First-principles data

Crystal	System	Functional	Remark	Incident electron energy at maximum ionization cross section [eV]
gaseous Ge(vinyl)2	name: divinylgermanium	binary-encounter-Bethe (BEB) theory on G0W0 levels//ωB97X-D3(BJ)	not checked against measurements	64
gaseous SnCl2(AsH3)	name: (arsine)dichlorotin	binary-encounter-Bethe (BEB) theory on G0W0 levels//ωB97X-D3(BJ)	not checked against measurements	59
gaseous Zn(CH2SiMe3)Cl	name: chloro(trimethylsilylmethyl)zinc	binary-encounter-Bethe (BEB) theory on G0W0 levels//ωB97X-D3(BJ)	not checked against measurements	72
gaseous Pb(OH)3	name: trihydroxolead	binary-encounter-Bethe (BEB) theory on G0W0 levels//ωB97X-D3(BJ)	not checked against measurements; too low, as an outer core shell is left out	82
gaseous AlHMe2	name: hydridodimethylaluminium (DMAH)	binary-encounter-Bethe (BEB) theory on G0W0 levels//ωB97X-D3(BJ)	not checked against measurements	64
gaseous CH2Ph	name: benzyl radical	binary-encounter-Bethe (BEB) theory on G0W0 levels//ωB97X-D3(BJ)	not checked against measurements	71
gaseous AsI2	name: arsenic diiodide	binary-encounter-Bethe (BEB) theory on G0W0 levels//ωB97X-D3(BJ)	not checked against measurements	52
gaseous CpH	name: cyclopentadiene	binary-encounter-Bethe (BEB) theory on G0W0 levels//ωB97X-D3(BJ)	not checked against measurements	72